WGa2 in Cmcm | MS-B86bl | formation energy per atom 0.0 eV/atom